| Formula | Space group | Theory | Remark | Calculated band gap [eV] | experiment |
|---|---|---|---|---|---|
| Cu$_{2}$O$_{11}$Ta$_{3}$Ti | No. 9 | r²SCAN+U | - | 0.44 | - |
| AsBiISSbTe$_{3}$ | No. 160 | HSE06 hybrid DFT | without spin-orbit coupling | 0.85 | - |
| Ta9Ir8AuGa2Ge7 | Imm2 | HSE06 hybrid DFT | - | 1.58 | - |
| Si$_{2}$TeZn | No. 122 | HSE06+D3 | - | 0.33 | - |
| AuBaScTe$_{3}$ | No. 63 | r2SCAN meta-GGA | - | 0.57 | - |
| Bi$_{4}$O$_{8}$TeY$_{2}$ | No. 123 | r2SCAN meta-GGA | - | 0.54 | - |
| AlB$_{4}$Mg | No. 71 | r2SCAN meta-GGA | - | 0.00 | AlB4Mg (phase not stated): band gap = 0 eV (a metal, no gap) |
| MoN$_{4}$WZn | No. 160 | HSE06 hybrid DFT | - | 1.70 | - |